DFT results

* monoclinic As1 P5 Y6 (No. 12), (010) surface, 11.9 Å thick layer: r2SCAN+SOC density of states within about 0.2 eV of the Fermi energy 0.102 states/eV per atom
* tetragonal calcium zinc silicide (CaZn2Si2) (No. 139), (100) surface, 8.3 Å thick layer: PBEsol (remark: doubtful) density of states within about 0.2 eV of the Fermi energy 0.304 states/eV per atom
* Mg8Ag6Sn, (10-11) film, about 13 Å thick (on the ordered crystal's own axes), with Zn for the outermost Ag: HSE06 density of states within about 0.2 eV of the Fermi energy 0.361 states/eV per atom
* tetragonal Sc2ZrIn intermetallic (No. 139), (100) surface, 8.8 Å thick layer: BEEF-vdW density of states within about 0.2 eV of the Fermi energy 1.788 states/eV per atom